First-principles data

ordered W0.25Mo0.75Se0.25Te1.75, free-standing 2D crystal, biaxially strained in plane by +1.5%
functional: DFT-PBEsol
mean nearest-neighbour (NN) spacing: 2.699 Å
out-of-plane distance between the outermost atoms: 10.55 Å
distance from molybdenum to the closest atom in its first coordination shell: 2.608 Å
longest Mo bond length in the first coordination shell: 2.958 Å

Sr2LaRuO6 in #148, +3% (11-20) biaxial strain, out-of-plane dimension fixed
functional: DFT-PBE
mean nearest-neighbour (NN) spacing: 2.161 Å
distance from oxygen to the closest atom in its first coordination shell: 2.000 Å
longest O bond length in the first coordination shell: 2.015 Å

HfSi2N4 in #6, at the lattice parameters of GeSi2N4
functional: DFT-PBEsol
mean nearest-neighbour (NN) spacing: 1.734 Å
⟨dNN⟩ (Hf site, 4-fold coordination): 1.962 Å

ordered AlAs0.5Sb0.5 in #31, [010] axis strained by -4.5%, remaining dimensions unchanged
functional: DFT-PBEsol
mean nearest-neighbour (NN) spacing: 2.468 Å
distance from antimony to the closest atom in its first coordination shell: 2.605 Å
longest Sb bond length in the first coordination shell: 2.612 Å

In2AlN2As in #44, at the lattice parameters of In2GaN2As
functional: DFT-PBEsol
mean nearest-neighbour (NN) spacing: 2.085 Å
⟨dNN⟩ (Al site, 2-fold coordination): 1.902 Å

Ba2BiNbO6 in #123, at the lattice parameters of Pb2BiNbO6
functional: DFT-PBEsol
mean nearest-neighbour (NN) spacing: 2.219 Å
⟨dNN⟩ (Ba site, 12-fold coordination): 2.981 Å

TiSiC2 in P63mc, +1.12% shear strain between [1-100] and [0001]
functional: DFT-PBE
mean nearest-neighbour (NN) spacing: 1.924 Å
distance from carbon to the closest atom in its first coordination shell: 1.886 Å
longest C bond length in the first coordination shell: 2.122 Å

AgAsF4 in #65, at the lattice parameters of AgSbF4
functional: DFT-PBEsol
mean nearest-neighbour (NN) spacing: 2.139 Å
⟨dNN⟩ (As site, 6-fold coordination): 2.130 Å